Calculated properties

| Formula | Symmetry | System | Theory | Result |
|---|---|---|---|---|
| BaSrCuO₃ | Pmmm, orthorhombic | SL with (m, n) = (1, 1) | DFT (r2SCAN) | average DOS within approximately ±0.4 eV of the Fermi level 0.129 states/eV per atom; spin polarisation of the electronic states near the Fermi level 15.74 % |
| TaVNi₆ | Pmm2, orthorhombic | SL with (m, n) = (1, 1) | DFT (r2SCAN) | average DOS within approximately ±0.4 eV of the Fermi level 0.724 states/eV per atom |
| C15 LaOs₂ | - | - | DFT (r2SCAN) | average DOS within approximately ±0.4 eV of the Fermi level 1.143 states/eV per atom; C11 176.6 GPa; C12 199.0 GPa; C44 6.16 GPa |
| MnFeNi4Si2 | P4/mmm | - | mBEEF | average DOS within approximately ±0.4 eV of the Fermi level 0.525 states/eV per atom; spin polarisation of the electronic states near the Fermi level -30.87 %; maximum local spin moment 3.568 μ_B |